{"compound": "cubic Rb3RhH6 (rubidium rhodium hydride)", "space_group": "Fm-3m", "method": "DFT-PBEsol", "lowest optical phonon at the zone centre (negative if imaginary) [cm⁻¹]": 77.00, "mean electronic relative permittivity": 3.558, "long-wavelength refractive index (mean over directions)": 1.886, "birefringence (extraordinary less ordinary index)": 0.000}
{"compound": "cubic Nb3WO8 (niobium tungsten oxide)", "space_group": "Pm-3m", "system": "ε = +2.4% along [111], all other strain components zero", "method": "DFT-r2SCAN", "lowest optical phonon at the zone centre (negative if imaginary) [cm⁻¹]": -177.8}
{"compound": "tetragonal Ca3AsBrCl2", "space_group": "P4/mmm", "system": "same cell size and shape as Ca3SbBrCl2", "method": "DFT-PBEsol", "lowest optical phonon at the zone centre (negative if imaginary) [cm⁻¹]": 38.64, "mean electronic relative permittivity": 4.656, "long-wavelength refractive index (mean over directions)": 2.158, "birefringence (extraordinary less ordinary index)": -0.058}
{"compound": "trigonal Zn2LaS3 (zinc lanthanum sulfide)", "space_group": "P-3m1", "method": "DFT-PBEsol", "lowest optical phonon at the zone centre (negative if imaginary) [cm⁻¹]": 44.22}
{"compound": "tetragonal BeZnGe2As4", "space_group": "I-4", "method": "PET-OMat-S (machine-learned potential)", "lowest optical phonon at the zone centre (negative if imaginary) [cm⁻¹]": 85.59, "mean lattice thermal conductivity at 300 K [W/(m K)]": 21.61, "lattice thermal conductivity across the c axis at 300 K [W/(m K)]": 22.49, "lattice thermal conductivity along the c axis at 300 K [W/(m K)]": 19.83, "mean lattice thermal conductivity at 300 K with a single isotope of each element [W/(m K)]": 22.46}
{"compound": "ZnTl2", "space_group": "I4/mcm", "method": "DFT-r2SCAN", "remark": "doubtful: it relaxed to a cell whose proportions differ from the given one's by over 8%", "lowest optical phonon at the zone centre (negative if imaginary) [cm⁻¹]": 25.91}
{"compound": "rhombohedral intermetallic Ni2Ag3", "space_group": "R-3m", "system": "same cell size and shape as Pt2Ag3", "method": "DFT-r2SCAN", "lowest optical phonon at the zone centre (negative if imaginary) [cm⁻¹]": 31.75}
{"compound": "CaRhAlSi2", "space_group": "I-4m2", "method": "MACE-MPA-0 (machine-learned potential)", "lowest optical phonon at the zone centre (negative if imaginary) [cm⁻¹]": 104.2}
{"compound": "orthorhombic CaLaNi2Si4 (calcium lanthanum nickel silicide)", "space_group": "Amm2", "system": "at a pressure of 6 GPa", "method": "DFT-PBEsol", "lowest optical phonon at the zone centre (negative if imaginary) [cm⁻¹]": 128.7}
{"compound": "monoclinic K2Al2Se3Te", "space_group": "C2", "method": "DFT-PBEsol", "lowest optical phonon at the zone centre (negative if imaginary) [cm⁻¹]": 40.33, "mean electronic relative permittivity": 5.010, "long-wavelength refractive index (mean over directions)": 2.238}
{"compound": "C49 HfSi2", "space_group": "Cmcm", "system": "+1.5% isotropic strain within the (010) plane", "method": "DFT-r2SCAN", "lowest optical phonon at the zone centre (negative if imaginary) [cm⁻¹]": 105.3}
{"compound": "monoclinic Sn5S2Te3", "space_group": "Cm", "system": "+2% isotropic strain within the (001) plane", "method": "DFT-PBEsol", "lowest optical phonon at the zone centre (negative if imaginary) [cm⁻¹]": 13.65}
{"compound": "hexagonal La2TeS", "space_group": "P63/mmc", "method": "PET-MAD-S 1.6 (machine-learned potential)", "lowest optical phonon at the zone centre (negative if imaginary) [cm⁻¹]": 54.40}
{"compound": "Na2HfCl4Br2", "space_group": "I4/m", "method": "DFT-PBEsol", "lowest optical phonon at the zone centre (negative if imaginary) [cm⁻¹]": -47.70, "mean electronic relative permittivity": 3.126, "long-wavelength refractive index (mean over directions)": 1.768, "birefringence (extraordinary less ordinary index)": 0.077}
{"compound": "Al2B2N2SbAs", "space_group": "Cm", "method": "DFT-PBEsol", "lowest optical phonon at the zone centre (negative if imaginary) [cm⁻¹]": 76.08}
{"compound": "monoclinic TiSiO4", "space_group": "P2/c", "method": "DFT-r2SCAN", "lowest optical phonon at the zone centre (negative if imaginary) [cm⁻¹]": 182.4}
{"compound": "orthorhombic YGe3 (yttrium germanide)", "space_group": "Cmcm", "system": "+0.8% isotropic strain within the (010) plane", "method": "DFT-PBEsol", "lowest optical phonon at the zone centre (negative if imaginary) [cm⁻¹]": 57.70}
{"compound": "hexagonal LiB (lithium boride)", "space_group": "P63/mmc", "system": "same cell size and shape as IrB", "method": "HSEsol", "lowest optical phonon at the zone centre (negative if imaginary) [cm⁻¹]": -494.1}
{"compound": "rhombohedral K2BaSnI6 (potassium barium tin iodide)", "space_group": "R3", "system": "-1.6% [11-20] uniaxial strain", "method": "MACE-MPA-0 (machine-learned potential)", "lowest optical phonon at the zone centre (negative if imaginary) [cm⁻¹]": 27.10}
{"compound": "monoclinic Ge2BiGaSe5", "space_group": "Cm", "system": "same cell size and shape as Ge2BiSbSe5", "method": "DFT-r2SCAN", "lowest optical phonon at the zone centre (negative if imaginary) [cm⁻¹]": -138.3}
{"compound": "InCu2Sb", "space_group": "R-3m", "method": "PET-OMat-S (machine-learned potential)", "lowest optical phonon at the zone centre (negative if imaginary) [cm⁻¹]": 90.27}
{"compound": "orthorhombic intermetallic BaIn2", "space_group": "Imma", "method": "SevenNet-l3i5 (machine-learned potential)", "lowest optical phonon at the zone centre (negative if imaginary) [cm⁻¹]": 31.73}
{"compound": "zinc-blende SiGe", "system": "+1.2% isotropic strain within the (110) plane", "method": "GFN1-xTB (tight binding)", "lowest optical phonon at the zone centre (negative if imaginary) [cm⁻¹]": 316.6}
{"compound": "trigonal Mg2STe", "space_group": "P3m1", "system": "-3% [0001] uniaxial strain", "method": "PET-OMat-S (machine-learned potential)", "lowest optical phonon at the zone centre (negative if imaginary) [cm⁻¹]": 29.48}
{"compound": "orthorhombic intermetallic Hf4LiCu", "space_group": "Cmmm", "method": "DFT-r2SCAN", "lowest optical phonon at the zone centre (negative if imaginary) [cm⁻¹]": 108.4}
{"compound": "triclinic SrCuAgSnSSe3", "space_group": "P1", "method": "DFT-r2SCAN", "lowest optical phonon at the zone centre (negative if imaginary) [cm⁻¹]": 27.47}
{"compound": "hexagonal CsZnP (cesium zinc phosphide)", "space_group": "P63/mmc", "method": "DFT-r2SCAN", "lowest optical phonon at the zone centre (negative if imaginary) [cm⁻¹]": 42.24}
{"compound": "rhombohedral W3N2 (tungsten nitride)", "space_group": "R-3m", "method": "DFT-PBEsol", "lowest optical phonon at the zone centre (negative if imaginary) [cm⁻¹]": 95.21}
{"compound": "rhombohedral AgGaSe2 (silver gallium selenide)", "space_group": "R-3m", "method": "DFT-r2SCAN", "lowest optical phonon at the zone centre (negative if imaginary) [cm⁻¹]": 47.34}
{"compound": "monoclinic HfVSi2O7", "space_group": "C2", "system": "at a pressure of 1.5 GPa", "method": "DFT-r2SCAN", "lowest optical phonon at the zone centre (negative if imaginary) [cm⁻¹]": 139.2}
{"compound": "monoclinic Zr3S3SeTe2", "space_group": "Cm", "system": "+3% isotropic strain within the (001) plane", "method": "rVV10", "lowest optical phonon at the zone centre (negative if imaginary) [cm⁻¹]": 33.32}
{"compound": "chalcopyrite ZnGeAs2", "method": "DFT (LDA)", "lowest optical phonon at the zone centre (negative if imaginary) [cm⁻¹]": 63.06}